Computed values

loss of one F atom from adsorbed MoO₂F₂ to the Mo(110) surface, leaving MoO₂F* and F*; RPBE//rev-vdW-DF2 (remark: the saddle has no imaginary mode on a rigid slab; it probably has a faster way to split); E_TS − E_IS, with the adsorbed reactant as initial state: 0.48 eV; apparent activation barrier, referenced to the gas-phase reactant: -2.03 eV